MnNiSn (F-43m) was studied in DFT (r2SCAN), where its total magnetic moment per atom equals 1.2 μB/atom.
Br2 Ce1 O1 (P63/mmc) was studied in r2SCAN+rVV10, where its mean atomic volume equals 23 Å³/atom.
Within hybrid DFT (HSE06), ordered Rb0.5K1.5Se (P42/mcm) is found to have a theoretical direct band gap of 2.84 eV and a theoretical density of 2.53 g/cm3.
Within DFT (r2SCAN), cubic spinel manganese cobaltite is found to have a formation enthalpy of -1.6 eV/atom.
Within DFT (PBE), K2Mn2FeS4 (Ccce) is found to have a mean atomic volume of 22 Å³/atom.
Mn1 O2 Sr1 (P63mc) was studied in DFT (r2SCAN), where its formation enthalpy equals -2.3 eV/atom.
Within r2SCAN+rVV10, Cs1 O6 Os1 Te1 (P2/c) is found to have a theoretical bandgap of 0.7 eV.
Within HSE06+D3, Pt6S5Br2 (Amm2) is found to have a theoretical bandgap of 1.8 eV.
Cl1 I3 K2 Pd1 (Amm2) was studied in GW (G0W0@HSE06), where its theoretical bandgap equals 3.0 eV.
Within r2SCAN+rVV10, Mn2CrO4 spinel (Fd-3m) is found to have a mean atomic volume of 11 Å³/atom.
AgRuF7 (C2/c) was studied in DFT (r2SCAN), where its maximum atomic magnetic moment μ_max equals 1.55 Bohr magnetons, its magnetisation μ0M equals 0.00 T and its FM stabilisation energy against the most favourable competing order equals -13 meV per magnetic atom.
HgTa2O6 (Fm-3m) was studied in DFT (r2SCAN), where its total magnetic moment per atom equals 0.0 μB/atom.
Ge2 Rb1 Rh2 (I4/mmm) was studied in DFT (r2SCAN), where its theoretical density equals 6.34 g/cm3, its crystal binding energy relative to isolated atoms equals 4.35 eV/atom and its density of states at the Fermi level equals 0.40 per eV per atom.
Within DFT (r2SCAN), Ag4 Co1 O4 (P42/nmc) is found to have a mean atomic volume of 20 Å³/atom.
Within DFT (PBE), CaIBr (R-3) is found to have a theoretical density of 2.46 g/cm3, a signed distance to the hull of all other phases (positive above) of 30 meV per atom and a crystal binding energy relative to isolated atoms of 3.36 eV/atom.
Within r2SCAN+D4, F1 S1 Sb1 (Cc) is found to have a theoretical bandgap of 1.6 eV.
Within optB86b-vdW, (H3O)Cl·H2O (Pm) is found to have a formation enthalpy of -1.0 eV/atom.
Within r2SCAN+rVV10, Cd3 K2 Te4 (P42/nnm) is found to have a formation enthalpy of -0.8 eV/atom.
Within r2SCAN+rVV10, Cl1 I1 Pd1 (R-3) is found to have a formation enthalpy of -0.5 eV/atom.
Cl3 Ge1 H4 N1 (R3m) was studied in r2SCAN+D4, where its formation enthalpy equals -0.8 eV/atom.
CsAuTe (Pmma) was studied in hybrid DFT (HSE06), where its theoretical direct band gap equals 1.82 eV.
Au1 Pb1 Y1 (F-43m) was studied in DFT (r2SCAN), where its shear elastic modulus equals 39 GPa and its modulus of elasticity equals 101 GPa.
Within hybrid DFT (HSE06), Al1 H5 K2 Na1 (Amm2) is found to have a theoretical direct band gap of 0.90 eV.
Br3 K1 Ti1 (P63/mmc) was studied in r2SCAN+rVV10, where its total magnetic moment per atom equals 0.0 μB/atom.
BaNi2Ge2 (I4/mmm) was studied in DFT (r2SCAN), where its formation enthalpy equals -0.5 eV/atom.
Cd1 Mg5 Ni2 Sm2 (Amm2) was studied in DFT (r2SCAN), where its theoretical density equals 4.93 g/cm3, its signed distance to the hull of all other phases (positive above) equals 35 meV per atom and its density of states at the Fermi level equals 0.52 per eV per atom.
barite-type strontium sulphate was studied in G0W0@r2SCAN, where its lowest direct QP gap from one-shot GW starting from r2SCAN equals 9.72 eV and its ΔEg (direct minus fundamental, G0W0 from r²SCAN) equals 0.08 eV.
Within DFT (r2SCAN), Ag3 Sb1 (Pmmn) is found to have a theoretical density of 9.50 g/cm3, a signed distance to the hull of all other phases (positive above) of 44 meV per atom, a crystal binding energy relative to isolated atoms of 2.74 eV/atom and a density of states at the Fermi level of 0.20 per eV per atom. Experiment gives Ag3 Sb1 (dyscrasite, Pmm2) a density of 9.72 g/cm³ (calculated from X-ray cell).
MgNb2N4 (Fd-3m) was studied in DFT (r2SCAN), where its total magnetic moment per atom equals 0.0 μB/atom.
KInTe2 (I-4m2) was studied in HSEsol, where its formation enthalpy equals -0.8 eV/atom.
Within r2SCAN+U, F11 Fe2 K7 (Cmmm) is found to have a mean atomic volume of 18 Å³/atom.
Mg1 Na2 S4 Sn1 (P2/m) was studied in hybrid DFT (HSE06), where its theoretical direct band gap equals 1.85 eV.